Simulation summary

Crystal & Symmetry & Method & Atomic volume [Å3/atom] \\
\hline
Zr3Ge2 & P4/mbm, No. 127 & r2SCAN & 19.5 \\